DFT results

triclinic Cs2GeO2Se in P-1, #2 by r2SCAN+rVV10 -> theoretical band gap Eg 3.1 eV
orthorhombic BaMg2S3 in Immm, #71 by hybrid DFT (HSE06) -> theoretical band gap Eg 2.9 eV
tetragonal DyCoSn2 in P4/nmm, #129 by r2SCAN+rVV10 -> crystal density 8.89 g/cm³, energy relative to competing phases 95 meV/atom, DOS at EF 0.30 per eV per atom
monoclinic rhodium diarsenide (RhAs2) in P2_1/c, #14, (100) face by DFT (r2SCAN) -> IP 5.2 eV
cubic hafnium oxysulfide (HfOS) in P2_13, #198 by DD-RSH-CAM with spin-orbit coupling -> theoretical band gap Eg 4.2 eV
orthorhombic CaGaO(BO3) in Ccc2, #37 by HSE06 (on a learned potential's structures, which DFT didn't relax again where its forces were small, with any size correction from that potential's own relaxations, and in HSE06's lattice) -> lowest barrier to long-range interstitial Cu migration with the HSE06 hybrid functional 0.823 eV
rhombohedral PtIn17Se27 in R3, #146 by r2SCAN+rVV10 -> modulus of elasticity in shear 17 GPa, E-modulus 43 GPa
cubic Nb6PtAu in Pm-3, #200 by a learned potential, on slabs that it relaxed and DFT didn't -> Wulff-averaged surface energy from slabs optimized by a machine learning interatomic potential without DFT relaxation 2.80 J/m², fractional contribution of the dominant facet family to the Wulff surface area, using MLFF-relaxed rather than DFT-relaxed slabs 49 %, flatness of the Wulff construction from slabs optimized with a machine-learned interatomic potential and not with DFT 1, Wulff shape elongation (MLIP-relaxed slabs, no DFT relaxation) 1, Wulff particle sphericity Ψ (surface slabs relaxed by a machine-learning force field, not DFT) 0.98
cubic magnesium bismuthide (Mg3Bi2) in Ia-3, #206 by hybrid DFT (HSE06) -> theoretical minimum direct band gap 1.02 eV, theoretical band gap with SOC 0.39 eV; vs measured: Mg3Bi2 (amorphous): optical gap 0.15 eV (film, possibly lowered by composition fluctuations, optical measurements)
orthorhombic Ba3Pt2Sb3 in Cmcm, #63 by DFT (r2SCAN) -> compression modulus 48 GPa
Hf3AlC in Cmcm, (150) surface by DFT (r2SCAN) -> E_vac − EF 3.6 eV
tetragonal Zn2GeSe4 in I-42m, #121, neutral Se vacancy by hybrid DFT (HSE06) -> net magnetic moment of the vacancy supercell relative to the pristine supercell 0.00 μ_B